Computed values

[ωB97X-D3(BJ)] reactant complex (RC) of the protolysis SiH2Cl2(g) + HN(CH3)2(g) → SiHCl2N(CH3)2(g) + H2(g), 2S+1 = 1: r(Si–H) of the scissile bond = 1.48 Å, Mayer bond order of the reaction's scissile Si–H bond = 0.94, r(H–N) of the scissile bond = 1.02 Å, Mayer bond order of the reaction's scissile H–N bond = 0.95, r(Si–N) for the bond made in the reaction = 2.20 Å, Mayer bond order of the Si–N bond formed in the reaction = 0.41
[B3LYP-D4/C-PCM] intermediate in the aqueous cleavage of the Si-H bond of SiH(SiH3)2-H (a cluster model of silicon) by water (helped by F⁻), 3 further explicit waters, etchant at 1 mol/L, associative path; at this point: adduct: Si–H_LG distance (LG: leaving group) = 1.595 Å, Si–O bond distance (new bond) = 1.912 Å, angle subtended at the central atom by the added group and the leaving group = 178 °
[ωB97X-D3(BJ)] gaseous SiHBrI⁻, singlet, anion of: bromoiodosilyl radical: R_Si–H = 1.522 Å, R_Si–Br = 2.375 Å, R_Si–I = 2.596 Å, θ(Br–Si–H) = 93 °, θ(Br–Si–I) = 99 °, θ(H–Si–I) = 91 °
[B3LYP-D4/C-PCM] the intermediate in the aqueous cleavage of the Si-H bond of SiH(SiH3)2-H (a cluster model of silicon) by two HF, 3 further explicit waters, etchant at 1 mol/L, its parts already together, associative path; at this point: adduct: Si–H_LG distance (LG: leaving group) = 1.625 Å, Si–F bond distance (new bond) = 1.855 Å, angle subtended at the central atom by the added group and the leaving group = 179 °
[B3LYP-D4/C-PCM] second transition state in the aqueous cleavage of the Si-H bond of Si(GeH3)(OH)2-H (a cluster model of SiGe) by HF, 3 further explicit waters, etchant at 1 mol/L, associative path; at this point: Si-H breaks and H transfer: Si–H_LG distance (LG: leaving group) = 1.714 Å, magnitude of the unstable-mode frequency = 658 1/cm
[ωB97X-D3(BJ)] gaseous SiH3(NC4H8)⁺, doublet, cation of: (pyrrolidino)silane: center–ligand internuclear distance R(Si–H) = 1.477 Å, R_Si–N = 1.828 Å, smallest H–Si–H bond angle = 114 °, θ_max(H–Si–H) = 115 °, minimum bond angle θ(H–Si–N) = 103 °, largest ∠H–Si–N = 105 °
[B3LYP-D4/C-PCM] intermediate in the aqueous cleavage of the Si-H bond of SiH3-H by F⁻, 3 further explicit waters, etchant at 1 mol/L, associative path; at this point: adduct: Si–H_LG distance (LG: leaving group) = 1.569 Å, Si–F bond distance (new bond) = 1.902 Å, angle subtended at the central atom by the added group and the leaving group = 178 °
[ωB97X-D3(BJ)] gaseous SiH2(NMe2)2, name: bis(dimethylamino)silane: center–ligand internuclear distance R(Si–H) = 1.493 Å, center–ligand internuclear distance R(Si–N) = 1.714 Å, H–Si–H angle = 108 °, minimum bond angle θ(H–Si–N) = 104 °, largest ∠H–Si–N = 116 °, N–Si–N angle = 110 °
[ωB97X-D3(BJ)] the gas-phase oxidative addition RhCl3 + SiH4 → RhH(SiH3)Cl3 (remark: a ground state's spin is unsure; a species has a lower, rearranged form; the bond is only partly broken in the product): silicon–hydrogen distance across the broken bond in the product = 1.88 Å, Mayer bond order between the formerly bonded Si and H atoms in the product = 0.29, length of the new rhodium–silicon bond in the reaction product = 2.21 Å, MBO of the newly formed Rh–Si bond in the product = 0.86, length of the new rhodium–hydrogen bond in the reaction product = 1.54 Å, MBO of the newly formed Rh–H bond in the product = 0.64
[ωB97X-D3(BJ)] gaseous SiH3(hmds)⁺, doublet, cation of: (bis(trimethylsilyl)amino)silane: center–ligand internuclear distance R(Si–H) = 1.477 Å, center–ligand internuclear distance R(Si–N) = 1.799 Å, smallest H-Si-H angle (at the central atom) = 112 degrees, largest H-Si-H angle (at the central atom) = 113 degrees, smallest H-Si-N angle (at the central atom) = 105 degrees, largest H-Si-N angle (at the central atom) = 109 degrees
[ωB97X-D3(BJ)] gaseous SiH2(SiMe3)⁺, singlet, cation of: dihydrido(trimethylsilyl)silicon: center–ligand internuclear distance R(Si–H) = 1.483 Å, r(Si-Si) = 2.379 Å, H-Si-H angle (at the central atom) = 109 degrees, smallest H-Si-Si angle (at the central atom) = 125 degrees, largest H-Si-Si angle (at the central atom) = 126 degrees
[ωB97X-D3(BJ)] transition state of the gas-phase oxidative addition Ir(acac)(cod) + SiH4 → IrH(SiH3)(acac)(cod), singlet path; acac: acetylacetonate, cod: 1,5-cyclooctadiene: breaking Si–H bond length = 1.54 Å, Mayer bond order of the breaking Si–H bond = 0.77, r_Ir–Si (forming bond) = 2.90 Å, Mayer bond order (MBO) of the Ir–Si bond being formed = 0.20, r_Ir–H (forming bond) = 1.86 Å, Mayer bond order (MBO) of the Ir–H bond being formed = 0.19